The removal of one surface atom as NH3(g) on HCl-loaded (4.1 per nm²) GaN(10-10) with one NH2 bound to each top Ga and one H bound to each top N (cell area 0.99 nm²) was studied in r2SCAN+rVV10 (remark: not checked against measurements; an upper bound), where its removal energy (at the easiest site found, with any ligands taken from the surface) equals 1.07 eV.
The removal of one surface atom as ZrO2(g) on initially bare ZrN(100) after substitution of 4.8 N per nm², each by 2 O (cell area 0.84 nm²) was studied in rev-vdW-DF2//r2SCAN+rVV10 (remark: not checked against measurements; a rebuilt layer, which a real surface needn't reach; an upper bound), where its removal energy (at the easiest site found, with any ligands taken from the surface) equals 7.24 eV.
The removal of one surface atom as SiF(g) on Si(111), with one OH on each top Si atom, after replacing 5.2 OH per nm² by F (1.15 nm² cell) was studied in rev-vdW-DF2//r2SCAN+rVV10 (remark: not checked against measurements; an upper bound), where its removal energy (at the easiest site found, with any ligands taken from the surface) equals 5.46 eV.
Within RPBE//r2SCAN+rVV10, the removal of one surface atom as SrCl2(g) on bare TiO2-terminated tetragonal SrTiO3(001) after adsorption of 9.9 HCl per nm² (cell area 1.21 nm²) (remark: not checked against measurements; a rebuilt layer, which a real surface needn't reach; an upper bound) is found to have a removal energy (at the easiest site found, with any ligands taken from the surface) of 2.30 eV.
Within HSE06//r2SCAN+rVV10, the removal of one surface atom as CH(g) on diamond(100)(2×1) with each dimer atom capped by one H (cell area 1.01 nm²) (remark: not checked against measurements; an upper bound) is found to have a removal energy (at the easiest site found, with any ligands taken from the surface) of 11.13 eV.
The removal of one surface atom as Ir(g) on initially bare Ir(100), after adsorbing 27.2 O per nm² (1.18 nm² cell) was studied in RPBE//r2SCAN+rVV10 (remark: not checked against measurements; a rebuilt layer, which a real surface needn't reach; an upper bound), where its removal energy (at the easiest site found, with any ligands taken from the surface) equals 5.73 eV.
The removal of one surface atom as GeF(g) on F-exchanged Ge(100)-(2×1):Cl (one Cl per dimer atom) with 0.8 Cl per nm² converted to F (cell area 1.28 nm²) was studied in r2SCAN+rVV10 (remark: not checked against measurements; an upper bound), where its removal energy (at the easiest site found, with any ligands taken from the surface) equals 4.63 eV.
Within rev-vdW-DF2//r2SCAN+rVV10, the removal of one surface atom as CS2(g) on S/4H-SiC(11-20) at 7.5 S per nm², starting from the bare surface (cell area 1.07 nm²) (remark: not checked against measurements; an upper bound) is found to have a removal energy (at the easiest site found, with any ligands taken from the surface) of 4.25 eV.
The removal of one surface atom as H2O(g) on hexagonal La2O3(0001), originally bare, with an adsorbed HCl density of 5.8 nm⁻² (cell area 1.20 nm²) was studied in rev-vdW-DF2//r2SCAN+rVV10 (remark: not checked against measurements; a rebuilt layer, which a real surface needn't reach; an upper bound), where its removal energy (at the easiest site found, with any ligands taken from the surface) equals 1.28 eV.